First-principles data

1. MgZnTe2 (Pmn21): DFT (r2SCAN) E_form -0.79 eV per atom
2. LaSeCl (Pmmn, no. 59): r2SCAN+rVV10+SOC me* 1.59 mₑ
3. CoGa2 (P4/mmm, no. 123), +1% biaxial strain in the (110) plane: MACE-MPA-0 (machine-learned potential) E(ε) − E(0) 1.913 meV atom⁻¹, direction-averaged in-plane stress σip (positive for tension) 2.033 GPa
4. CaBiO3 (R3), at 10 GPa: DFT-PBEsol static dielectric constant 16.4